{"compound": "gas-phase ligand exchange Nb(N(CH₃)₂)5 + Al(CH₃)₃ → Nb(N(CH₃)₂)4(CH₃) + Al(N(CH₃)₂)(CH₃)₂", "method": "r²SCAN-D4//ωB97X-D3(BJ)", "remark": "not checked against measurements", "heat of reaction ΔH at 298 K [kJ mol⁻¹]": -8.6}
{"compound": "the gas-phase ligand exchange Si(CH3)4 + SiH3N(CH3)2 → Si(CH3)3(N(CH3)2) + SiH3CH3", "method": "CCSD(T)//ωB97X-D3(BJ)", "remark": "not checked against measurements", "heat of reaction ΔH at 298 K [kJ mol⁻¹]": -7.3}
{"compound": "the gas-phase protolysis CrO2Cl2 + HI → CrO2ClI + HCl", "method": "ωB97M-V//ωB97X-D3(BJ)", "remark": "this method missed its lab check on transition metals' reaction enthalpies", "heat of reaction ΔH at 298 K [kJ mol⁻¹]": -9.4, "free enthalpy of reaction ΔrG at 100 °C and 1 bar [kJ mol⁻¹]": -11.6, "free enthalpy of reaction ΔrG at 200 °C and 1 bar [kJ mol⁻¹]": -12.0, "free enthalpy of reaction ΔrG at 300 °C and 1 bar [kJ mol⁻¹]": -12.5, "free enthalpy of reaction ΔrG at 400 °C and 1 bar [kJ mol⁻¹]": -13.0}
{"compound": "gas-phase ligand-exchange reaction SiHCl₃ + BBr₃ → SiHBrCl₂ + BBr₂Cl", "method": "CCSD(T)//ωB97X-D3(BJ)", "remark": "not checked against measurements", "heat of reaction ΔH at 298 K [kJ mol⁻¹]": -2.5}
{"compound": "the gas-phase protolysis RuO(OH)F3 + H2O → RuO(OH)2F2 + HF", "method": "r²SCAN-D4//ωB97X-D3(BJ)", "remark": "the same calculation in ωB97M-V missed its lab check on transition metals' reaction enthalpies", "heat of reaction ΔH at 298 K [kJ mol⁻¹]": -26.4}
{"compound": "gas-phase abstraction reaction of SiCl(CH₃)₃ with CH₃ to give SiCl(CH₂)(CH₃)₂ and CH₄", "method": "PW6B95-D3(BJ)//ωB97X-D3(BJ)", "heat of reaction ΔH at 298 K [kJ mol⁻¹]": -15.6}
{"compound": "gas-phase protolysis Pt(CH3)CpF2 + HF → PtCpF3 + CH4", "method": "PW6B95-D3(BJ)//ωB97X-D3(BJ)", "remark": "the same calculation in ωB97M-V missed its lab check on transition metals' reaction enthalpies", "heat of reaction ΔH at 298 K [kJ mol⁻¹]": 56.9}
{"compound": "Nb(NH₂)₂Cl₃ + NH₃ → Nb(NH₂)₃Cl₂ + HCl (gas-phase protonolysis)", "method": "ωB97M-V//ωB97X-D3(BJ)", "remark": "this method missed its lab check on transition metals' reaction enthalpies", "heat of reaction ΔH at 298 K [kJ mol⁻¹]": 56.7, "free enthalpy of reaction ΔrG at 100 °C and 1 bar [kJ mol⁻¹]": 54.8, "free enthalpy of reaction ΔrG at 200 °C and 1 bar [kJ mol⁻¹]": 54.2, "free enthalpy of reaction ΔrG at 300 °C and 1 bar [kJ mol⁻¹]": 53.4, "free enthalpy of reaction ΔrG at 400 °C and 1 bar [kJ mol⁻¹]": 52.5}